First-principles data

| Crystal | Symmetry | Theory | Result |
|---|---|---|---|
| GeS4Se4Sn3 | P2/m | rev-vdW-DF2 | energy of formation -0.4 eV per atom |
| Cl3Cs | R-3m | HSE | calculated band gap 3.9 eV |
| BaP2Zr | R-3m | GGA-PBEsol | energy of formation -1.2 eV per atom |
| N5Nb6O | I4/mmm | PBEsol+SOC | density of states within about 0.4 eV of the Fermi level 0.577 states/eV per atom |